Simulation summary

Calculations on a Si-for-C substitution (Si_{C}) in Sc₂RuAgC (space group P4/mmm) (substitution level 1/6) with HSE06 yield a ΔE_sub of 2.67 eV.
With WC, we obtain for a F-for-S substitution (F_{S}) in NbS (space group P3̄m1) (substitution level 1/18) (remark: doubtful: it includes the strain energy of another functional's geometry) a ΔE_sub of -0.22 eV.
Calculations on a Mg-for-In substitution (Mg_{In}) in CuIn₂Bi₂ (space group C2/c) (substitution level 1/12) with LDA (remark: doubtful: it includes the strain energy of another functional's geometry) yield a ΔE_sub of -0.31 eV.
Calculations on In substituting for Zn (site 7 of 7) in HgZn7S7Te (space group Pm) (1 in 14) with PBEsol yield a ΔE_sub of 1.63 eV.
With BEEF-vdW, we obtain for a Hf-for-Sn substitution (Hf_{Sn}) in ilmenite CdSnO₃ (substitution level 1/8) (remark: doubtful: it includes the strain energy of another functional's geometry) a ΔE_sub of -5.40 eV.
With SevenNet-l3i5 (machine-learned potential), we obtain for a Ga-for-Ge substitution (Ga_{Ge}) in BaInAuGe₂ (space group I4mm) (substitution level 1/10) a ΔE_sub of -0.14 eV.
With HSE06, we obtain for Co substituting for Sn in alpha-SnO (space group P4/nmm) (1 in 16) (remark: doubtful: it includes the strain energy of another functional's geometry) a ΔE_sub of -0.05 eV.
With r2SCAN+rVV10, we obtain for an Al-for-Se substitution (Al_{Se}) in AgSe₂NbO₇ (space group Cmcm) (substitution level 1/8) (remark: doubtful: it includes the strain energy of another functional's geometry) a ΔE_sub of -4.02 eV.
With SevenNet-0 (machine-learned potential), we obtain for a Ta-for-Mo substitution (Ta_{Mo}) (site 3 of 3) in Nb₆Mo₅Ge (space group C2/m) (substitution level 1/10) a ΔE_sub of 0.19 eV.
Calculations on V substituting for Ge in Ge (space group P-3m1) (1 in 36) with r2SCAN+D3(BJ) (remark: doubtful) yield a ΔE_sub of 1.87 eV.
Calculations on a Ga-for-In substitution (Ga_{In}) (12-fold site) in CaZnIn₅ (space group P4/mmm) (substitution level 1/20) with optB88-vdW (remark: doubtful: it includes the strain energy of another functional's geometry) yield a ΔE_sub of 0.11 eV.
Calculations on a Zr-for-Nb substitution (Zr_{Nb}) in NbOI₃ (space group C2) (substitution level 1/6) with PBEsol (remark: doubtful: it includes the strain energy of another functional's geometry) yield a ΔE_sub of -1.48 eV.
Calculations on Pd substituting for Ag in CaAg2O4 (space group I41/a) (1 in 8) with HSE06 yield a ΔE_sub of -0.93 eV.
With LDA, we obtain for a Mn-for-Ta substitution (Mn_{Ta}) in TaCr₂ (space group Fd3̄m) (substitution level 1/8) (remark: doubtful: it includes the strain energy of another functional's geometry) a ΔE_sub of 1.40 eV.
With r2SCAN, we obtain for Hf substituting for Y in Y2PdGa (space group Fm-3m) (1 in 16) a ΔE_sub of 0.47 eV.
With PET-OMat-S (machine-learned potential), we obtain for a Cu-for-Pd substitution (Cu_{Pd}) in δ-Pd₂Al₃ (space group P3̄m1) (substitution level 1/18) a ΔE_sub of 1.38 eV.
Calculations on a Ge-for-Si substitution (Ge_{Si}) in Zr₅Si₃N (space group P6₃/mcm) (substitution level 1/12) with r2SCAN yield a ΔE_sub of -0.03 eV.
Calculations on a Cd-for-Ag substitution (Cd_{Ag}) (next to 6 Ag and 6 Co) in Co₅Ag₃ (space group P1) (substitution level 1/12) with optPBE-vdW (remark: doubtful: it includes the strain energy of another functional's geometry) yield a ΔE_sub of -0.12 eV.
Calculations on a Mo-for-W substitution (Mo_{W}) in Ta₃W₂ (space group I4/mmm) (substitution level 1/10) with TM (remark: doubtful: it includes the strain energy of another functional's geometry) yield a ΔE_sub of -0.21 eV.
Calculations on a Sr-for-Rb substitution (Sr_{Rb}) in RbKAgP (space group Amm2) (substitution level 1/8) with PBEsol (remark: doubtful) yield a ΔE_sub of -0.15 eV.
Calculations on S substituting for O (next to 2 B) in Ca2B2SiO7 (space group P-421m) (1 in 28) with PBEsol yield a ΔE_sub of 6.22 eV.
With SevenNet-0 (machine-learned potential), we obtain for P substituting for In in AgInTe2 (space group I-42d) (1 in 8) a ΔE_sub of 1.65 eV.
Calculations on a P-for-As substitution (P_{As}) (4-fold site) in LaIrRhAs₂ (space group Cmme) (substitution level 1/12) with r2SCAN yield a ΔE_sub of -0.67 eV.
Calculations on a Ga-for-Ge substitution (Ga_{Ge}) in Ni₅Al₂Ge (space group C2/m) (substitution level 1/4) with PBEsol yield a ΔE_sub of -0.17 eV.
Calculations on a Cl-for-Se substitution (Cl_{Se}) in CdHg₂S₂Se (space group C2) (substitution level 1/4) with r2SCAN+D3(BJ) yield a ΔE_sub of 0.27 eV.
With r2SCAN, we obtain for a Mn-for-W substitution (Mn_{W}) in hexagonal WO₃ (space group P6/mmm) (substitution level 1/6) (remark: doubtful) a ΔE_sub of 6.26 eV.
Calculations on a W-for-vanadium substitution (W_{V}) in VCo₃ (space group Pm3̄m) (substitution level 1/8) with r2SCAN yield a ΔE_sub of 0.60 eV.
With PET-OMat-S (machine-learned potential), we obtain for a Bi-for-Sn substitution (Bi_{Sn}) in CdGa₂SnAs₄ (space group I4̄2m) (substitution level 1/5) a ΔE_sub of 1.10 eV.
Calculations on a Hf-for-In substitution (Hf_{In}) in TlSe-type In₀.₅Ga₀.₅Te (substitution level 1/8) with HSE06 (remark: doubtful: it includes the strain energy of another functional's geometry) yield a ΔE_sub of 1.75 eV.
Calculations on a Se-for-Cu substitution (Se_{Cu}) (site 1 of 2) in tetragonal Cu₃AsS₄ (substitution level 1/12) with r2SCAN yield a ΔE_sub of 2.41 eV.
Calculations on a Sr-for-Zr substitution (Sr_{Zr}) in orthorhombic CaZrO₃ (substitution level 1/8) with SOGGA11 (remark: doubtful: it includes the strain energy of another functional's geometry) yield a ΔE_sub of 8.61 eV.
Calculations on Sb substituting for Cu in Ba2CuZnO4 (space group P4/mmm) (1 in 4) with r2SCAN+SOC yield a ΔE_sub of 1.05 eV.